First-principles data

A sheet of WMoSSe3 [P21/m] (2 layers) was studied in r²SCAN+D3(BJ), where its ionization energy equals 5.05 eV.